Simulation summary

compound, symmetry, system, functional, remark, result
polar orthorhombic Hf0.5Zr0.5O2 (space group 29) with cation-site Y at 12.5% and compensating O vacancies on 3.12% of the O sublattice, -, "(111) layer biaxially strained by +2%, one Hf14Zr14Y4O62 quasirandom cell, no configurational averaging", r2SCAN+rVV10, the polar phase is strongly distorted, effective coordination number of O 3.3; mean bond length of O 2.155 Å
reaction Ni(CH2CCH2)(Cp)* → Ni(Cp)* + CH2CCH2* on Si-terminated NiSi2(111), -, -, rev-vdW-DF2, "the barrier may be far too high, as the path may not begin at the reactant's lowest pose", Ni-C distance in the transition state (breaking bond) 2.22 Å; magnitude of the transition state's imaginary frequency (rigid slab) 12 cm-1; net Bader charge on the adsorbate in the transition state -1.75 e; zero-point correction to the forward barrier -0.07 eV
reaction of [Al(C2H3O2)(H2O)5]²⁺ with C2H3O2⁻ in water to give [Al(C2H3O2)2(H2O)4]⁺ and H2O, -, "ligand, in any protonation state: acetate", ωB97M-V/SMD//B3LYP-D4 with 12 explicit outer waters plus a DLPNO-CCSD(T) correction found without them, the same calculation in ωB97M-V/SMD missed its lab check; the method's mean absolute error on like measurements is 2.3 log units, log10 of the binding constant at 25 °C 1.6
gas-phase dissociation GeF(dmamp)⁺ → GeF + dmamp⁺ (rearranged), -, dmamp: 1-dimethylamino-2-methyl-2-propoxo, ωB97M-V//ωB97X-D3(BJ), not checked against measurements, dissociation energy at 0 K 1.24 eV
gas-phase reaction SbCl3(NHMe2) → SbCl3 + HNMe2, -, -, r2SCAN-D4//PBE0-D3(BJ), not checked against measurements, bond dissociation enthalpy at 298 K 59.6 kJ/mol
bare Mo(110) surface, -, "ordered monolayer of the alcohol C12H26O (R-OH → RO* + ½ H2, R = dodecyl), packing density 3.58 molecules/nm², 1 per supercell", rev-vdW-DF2, -, number of gauche bonds in the tails 0 per cell; mean number of bonds to the surface 3 per molecule; mean bond length from the molecule's O to the surface's Mo 2.20 Å
"(Sc, P)-codoped t-HfO2 (P42/nmc) with dopants on 9.38% and 9.38% of cation sites, respectively", -, "0 GPa, Hf26Sc3P3O64 quasirandom supercell, single configuration", DFT (r2SCAN), "not checked against measurements; the tetragonal cell is distorted, and is tetragonal only on average; the cell is held, and may deform if free", mean optical permittivity 4.50
amorphous SiO2 with 4.1 OH per nm², -, "O atom (in C4H11OSi; bonded to C and Si; accepting an H bond from O) of the adsorbed product of the step O-H* + SiMe3(OEt) → O-SiMe2(OEt)* + CH4, coverage 0.69 per nm²", r2SCAN+rVV10, "one small patch, and a learned potential made the glass; the surface is metastable, as it has a lower form; the product may have lower forms", bond length O-C 1.44 Å; bond length O-Si 1.66 Å; hydrogen-bond length from H to its acceptor (accepted from O) 1.69 Å; height above the adsorbate-free surface's top heavy atom 0.2 Å
"(Mg, O)-codoped rock-salt Al0.67Sc0.33N with 4.17% of the cations replaced by Mg and 4.17% of the anions by O", -, "0 GPa, Al30Sc16Mg2N46O2 quasirandom supercell, single configuration", DFT-PBEsol, not checked against measurements, lattice constant a 4.221 Å
amorphous indium gallium zinc oxide with an atomic ratio of In:Ga:Zn = 5:1:6, -, "O atom (bonded to 1 In and 3 Zn; 3.08 Å from the defect) at an O vacancy (charge 0; the missing O was bonded to 4 In; nearest metals In at 1.5 Å, In at 2.1 Å, In at 2.2 Å, In at 2.6 Å and Zn at 3.7 Å)", DFT (r2SCAN), not checked against measurements; a learned potential made the glass; with the core hole its sign may differ, initial-state O 1s binding-energy shift (relative to its element's mean in the defect-free film) 0.60 eV; initial-state O 1s binding-energy shift (relative to the same atom without the defect) 0.18 eV
an O vacancy with added 2 F near the interface of amorphous HfO2 on amorphous SiO2, -, 1.2 Å into the amorphous HfO2 from interface 1, DFT (r2SCAN), one site in one model; shallow levels aren't counted; includes a wider rearrangement of the stack, stable charge across the gap of amorphous HfO2 0.00 e
wurtzite AlN with Gd on 8.33% of the cation sites, -, "(0001) film at +1% biaxial strain, one quasi-random Al44Gd4N48 cell", r2SCAN+rVV10, -, effective coordination number of Al 4.0; mean bond length of Al 1.909 Å; effective coordination number of Gd 4.1; mean bond length of Gd 2.232 Å; effective coordination number of N 3.8; mean bond length of N 1.916 Å
Ta, Im-3m, "W migration by the vacancy mechanism, path: the lowest for long-range travel, on Ta's site, paired with a vacancy of Ta", RPBE, the same calculation in PBEsol missed its lab check, migration volume (positive if pressure raises the barrier) 1.0 Å³; slope of the migration barrier with tensile biaxial strain in the (110) plane (minimum over orientations) -19 meV/%; slope of the migration barrier with tensile biaxial strain in the (110) plane (maximum over orientations) -4 meV/%; slope of the migration barrier with tensile strain under uniaxial stress along [100] -3 meV/%
ZB InP, -, "O_P, in the q = +1 charge state", DFT (r2SCAN), "such values missed their lab check, which had only other elements; one k-point can split like atoms by about 0.3 eV", initial-state In 3d binding-energy shift from the perfect crystal (mean over 4 atoms 2.3 Å from the defect's centre) 0.92 eV; initial-state P 2p binding-energy shift from the perfect crystal (mean over 11 atoms 4.1 Å from the defect's centre) 0.28 eV
cubic zirconium nitride ZrN, Fm-3m, F interstitial migration, RPBE on rescaled r2SCAN geometries, not checked against measurements, migration barrier for diffusion in three dimensions (without zero-point energy) 1.55 eV; migration barrier for diffusion in three dimensions (with zero-point energy from r2SCAN) 1.52 eV
Ta(NMe2)5 adsorbed on β-Si3N4(0001) with 6.0 NH2 and 6.0 NH per nm², -, "coverage 0.67 × 10¹⁴ cm⁻², molecular state", RPBE-D3//r2SCAN+rVV10, not checked against measurements, adsorption energy (negative if bound) -0.75 eV
a (001) superlattice of anatase TiO2 and HfO2, -, "2 and 2 cation planes in turn, stress-free, space group P21/m, the ideal anatase cell's axes a ≤ b", DFT (LDA), the same calculation in r2SCAN+rVV10 missed its lab check, soft-mode frequency along a 44 cm-1; soft-mode frequency along b 148 cm-1; soft-mode frequency along c 391 cm-1; soft-mode share of the ionic permittivity along a 0.26; soft-mode share of the ionic permittivity along b 0.20; soft-mode share of the ionic permittivity along c 0.70
"hydroxylated monoclinic HfO2(-111), with 2.3 terminal OH, 2.3 bridging OH and 2.3 H2O per nm²", -, "etch step *Hf + *OH + HF(g) + NH3(g) → *Hf-F + H2O(g) + NH3(g) (HF turning OH into H2O, with NH3 as the proton's relay), 1.31 nm² cell", RPBE//r2SCAN+rVV10, not checked against measurements; a better way to the gas may need less; the product is barely a minimum, desorption energy of both gaseous products 0.64 eV
α-Al2O3, R-3c, "Fe on Al's site, net spin 5 μB at charge 0 and 4 μB at charge -1", DD-r2SCAN, such values missed their lab check, vertical emission energy if radiative (electron capture at charge 0) 3.61 eV; vertical photoionization energy (electron release from charge -1) 6.03 eV; vertical emission energy if radiative (hole capture at charge -1) 4.12 eV; vertical photoionization energy (hole release from charge 0) 6.54 eV
breaking of the Si–O bond in the SiO2 model compound Si(OSiH3)(OH)2-OSiH3 by ethanoic acid under aqueous conditions, -, "microsolvated by 3 extra waters, 1 mol/L etchant, associative route", ωB97M-V/C-PCM//B3LYP-D4, this method missed its lab check, "Gibbs energy of the reactant complex relative to the separated reactants (25 °C) 17.6 kJ/mol; Gibbs energy of the first transition state relative to the separated reactants (Si-O forms, 25 °C) 86.9 kJ/mol; Gibbs energy of the first intermediate relative to the separated reactants (adduct, 25 °C) 81.0 kJ/mol; Gibbs energy of the second intermediate relative to the separated reactants (adduct, 25 °C) 73.6 kJ/mol; Gibbs energy of the third transition state relative to the separated reactants (Si-O breaks, 25 °C) 77.7 kJ/mol; Gibbs energy of the product complex relative to the separated reactants (25 °C) 49.5 kJ/mol"
"ZB AlN:Hf,C (4.17% of cations replaced by Hf, 4.17% of anions by C)", -, "0 GPa, Al46Hf2C2N46 quasirandom supercell, single configuration", DFT (r2SCAN), not checked against measurements, lattice constant a 4.403 Å
C-type Y2O3, -, "Ru_Y, lattice site of multiplicity 8 and Wyckoff letter a, bonded to 6 O, bond lengths averaging 2.28 Å", r2SCAN with HSE06 band edges, less sure for a partly filled d or f shell; the carriers may be the host's own; a charge may not be stable; the host's gap may be too narrow, transition level above valence band (-1/-3) 5.15 eV; transition level below conduction band (-1/-3) 0.50 eV
β-phase Ga2O3 (C2/m) at a doping level of 1.6×10²¹ cm⁻³ (F substituting for 2.78% of the O atoms), -, "uncharged dopants in a regular array, each next to 3 gallium atoms (1 in tetrahedral positions), r2SCAN lattice as before doping, mirror-only site symmetry, SOC ignored", HSE06 on r2SCAN geometries, "this method missed its lab check; another form is close in energy, and other methods may prefer it", rise of the absorption edge (undoped host with as many electrons in rigid bands) 1.395 eV; optical effective mass (undoped host with as many electrons in rigid bands) 0.466 m_e; unscreened plasma energy (undoped host with as many electrons in rigid bands) 2.17 eV
"substitutional Ni (Ru site, 4.2 Å deep) in Ru/Si-terminated RuSi(110) (CsCl prototype)", -, -, r2SCAN+rVV10 on rescaled rev-vdW-DF2 geometries, the same calculation in rev-vdW-DF2 missed its lab check on pure metals, "substitution energy (Ni taken from ferromagnetic solid Ni, Ru returned to solid Ru) 1.28 eV"
gas-phase dissociation SiH(OMe)⁺ → Si(OMe)⁺ + H, -, -, ωB97M-V//ωB97X-D3(BJ), not checked against measurements, dissociation energy at 0 K 0.81 eV
the gas-phase reaction MoO(OH)4 → MoO(OH)3 + OH, -, -, ωB97M-V//PBE0-D3(BJ), not checked against measurements, bond dissociation enthalpy at 298 K 286.2 kJ/mol; Gibbs energy of reaction at 298 K and 1 bar 237 kJ/mol; Gibbs energy of reaction at 500 K and 1 bar 202 kJ/mol; Gibbs energy of reaction at 700 K and 1 bar 168 kJ/mol
a free-standing (111) film of 5 cation layers cut from cubic (Fm-3m) ZrO2, -, "at -1.5% biaxial strain, bare, held to its symmetry", LDA on r2SCAN+rVV10 geometries, not checked against measurements, energy of the equally strained crystal that it was cut from relative to the bulk monoclinic (P21/c) phase without strain 90.5 meV per cation
gas-phase reaction [Cd(NEt2)2]2 → 2 Cd(NEt2)2, -, -, PBE0-D3(BJ), not checked against measurements, dissociation enthalpy at 298 K 132.1 kJ/mol; reaction entropy at 298 K and 1 bar 235 J/(mol K)
rock salt GaN with Gd on 8.33% of the cation sites, -, "stress-free, one quasi-random Ga44Gd4N48 cell", DFT-PBEsol, not checked against measurements, lattice constant a 4.306 Å
amorphous In-Zn mixed oxide with a molar In-to-Zn ratio of 1:1, -, "O atom (bonded to 2 In and 2 Zn; to 1 In and 3 Zn without the defect; 3.62 Å from the defect) at interstitial H (charge +1; as a hydroxyl; nearest metals In at 2.3 Å, Zn at 2.5 Å, In at 2.6 Å, In at 2.6 Å and In at 2.9 Å)", DFT (r2SCAN), "not checked against measurements; a learned potential made the glass; without the cell's charged background, about 0.2 eV higher per unit of positive charge; with the core hole its sign may differ", initial-state O 1s binding-energy shift (relative to its element's mean in the defect-free film) -0.03 eV; initial-state O 1s binding-energy shift (relative to the same atom without the defect) 0.02 eV
bare Ir(111), -, "Si atom (in C4H10NSi; bonded to N, and to 3 Ir of the surface) of reacted SiH3(NEt2) (split into C4H10NSi (on Ir) and 3 × H (on Ir)), coverage 0.98 per nm²", r2SCAN ΔSCF on r2SCAN+rVV10 geometries, not checked against measurements; other products may be lower, "core-level Si 2p3/2 binding-energy shift (relative to Si bonded to 3 H and N in gaseous SiH3(NEt2), after adding the adsorbate-free surface's work function) -1.24 eV; initial-state part of the Si 2p3/2 shift (relative to Si bonded to 3 H and N in gaseous SiH3(NEt2), after adding the adsorbate-free surface's work function) 2.08 eV; final-state (screening) part of the Si 2p3/2 shift (relative to Si bonded to 3 H and N in gaseous SiH3(NEt2), after adding the adsorbate-free surface's work function) -3.32 eV"
clean W(110) surface, -, "MoCl5 adsorbed on a full inhibitor layer of (dimethylamino)trimethylsilane (bound by SiMe3(NMe2) → SiC5H14N* + ½ H2; 2.0 per nm²), 1.48 nm² slab cell, gas phase at 10 Pa", transition-state theory on r2SCAN+rVV10, "not checked against measurements; the inhibitors move aside, over an unknown barrier; with estimated vibrations", "log10 of the equilibrium fractional coverage by the intact molecule, ignoring reactions (400 °C) 0.0"